compound, space group, system, method, remark, E_vac − EF [eV]
La5Ga2, C2/c, "(001) surface, 8.7 Å film", DFT-r2SCAN, "doubtful: the cells may differ in a second way, such as a distortion that only some of them made, so their differences needn't come from the stated change", 2.77
GaZn₄Ca₅, P4/mmm, "(1 0 1) face, 3.5 Å thick", DFT-r2SCAN, -, 3.07